Calculated properties

Compound & Space group & Functional & Result \\
\hline
Hg3SnSe2F6 & P-3m1 & r2SCAN+rVV10 & formation energy -1.69 eV/atom \\
CuCrP₂O₈ & P2₁/m & r2SCAN+U & quadrupole coupling size (Cr) 37.4 MHz; highest NQR line (Cr) 21.4 MHz \\
Zr₂Se₃ & Cc & DFT (r2SCAN) & mean Bader charge (Zr) 1.80 e; mean Bader charge (Se) -1.20 e \\
Hf2Cu4ZnAl & P-3m1 & DFT (r2SCAN) & electrons per atom (filled shells, Hf 5d) 3.4; band centre from the Fermi level (filled shells, Hf 5d) -2.51 eV; electrons per atom (filled shells, Cu 3d) 9.7; band centre from the Fermi level (filled shells, Cu 3d) -3.73 eV; electrons per atom (filled shells, Zn 3d) 9.9; band centre from the Fermi level (filled shells, Zn 3d) -7.40 eV \\